| Crystal | System | Method | Remark | Initial-state C 1s core-level binding-energy shift relative to the perfect crystal, averaged over 2 atoms 3.5 Å from the defect center [eV] | C 1s binding energy shift relative to defect-free bulk in the initial-state approximation (single atom 3.9 Å from the defect centre) [eV] | C 1s BE(defective) − BE(pristine), initial state only, 2-atom mean for the lower-valued of 2 kinds of site at 4.1 Å from the defect centre [eV] | Mean C 1s BE shift vs. defect-free bulk in the initial-state approximation (2 atoms 4.1 Å from the defect centre, higher-valued of 2 groups at this distance) [eV] | Initial-state C 1s core-level binding-energy shift relative to the perfect crystal, averaged over 2 atoms 4.5 Å from the defect center [eV] |
|---|---|---|---|---|---|---|---|---|
| 4H-silicon carbide | Si_C-Cl_C, 4H, Q = +1, C–Si bonds of 1.88–1.90 Å (4 bonds) at one C site and 1.89 Å (4 bonds) at the other | DFT (r2SCAN) | such values missed their lab check | 0.80 | 0.33 | 0.28 | 0.78 | 0.69 |